Compound & Symmetry & Functional & Result \\
\hline
Ca$_3$Sr$_3$As$_4$P$_2$ & P$\bar{6}$2m, hexagonal & HSE06 & calculated E$_g$ (direct) 1.69 eV; bandgap calculated with spin–orbit coupling (SOC) 0.67 eV \\
Rb3Na2NpF9 & P-3m1 & HSE06 & calculated E$_g$ (direct) 4.18 eV \\
U$_2$CeNa$_3$N$_6$ & C2/m, monoclinic & HSE06 & calculated E$_g$ (direct) 2.46 eV \\
VAl$_2$KO$_6$ & C2/c, monoclinic & HSE06 & calculated E$_g$ (direct) 4.64 eV; bandgap calculated with spin–orbit coupling (SOC) 4.61 eV \\